crystal	system	functional	mean bond length from Pb to the ligand's ring N [Å]	mean bond length from Pb to water [Å]	number of hydrogen bonds donated to the outer waters	number of hydrogen bonds accepted from the outer waters
[Pb(C2H3N3)2(H2O)3]²⁺ complex in water	roughly square pyramidal, singlet, ligand bound by 2 ring N, protonated at ring N ×2; ligand, in any protonation state: 1,2,4-triazole	B3LYP-D4/C-PCM with 12 explicit outer waters	2.532	2.665	5	3